Calculated properties

Task: estimate the CCSD(T) with measured sublimation enthalpies result for the reaction of WF6(g) with 3 H2O(g) to give W(s), 3/2 O2(g) and 6 HF(g).
Answer: ΔH_298K for the reaction 9.31 eV